We ran harmonic transition-state theory on r²SCAN+rVV10//rev-vdW-DF2 on SiBr2* decomposition to SiBr* + Br* on the Si termination of C49-TiSi2(021) in the a < c < b cell setting (remark: the same calculation in rev-vdW-DF2 missed its lab check on barriers; the surface itself rearranges) and found that its lg(k_fwd/s⁻¹) at 200 °C is 8.7, its lg(k_fwd/s⁻¹) at 300 °C is 9.4, its lg(k_fwd/s⁻¹) at 400 °C is 9.9, its log10 of the reverse rate constant in s⁻¹ at 300 °C, per site at unit coverages is 2.0 and its reactive sticking coefficient at 300 °C (log10) is 0.0.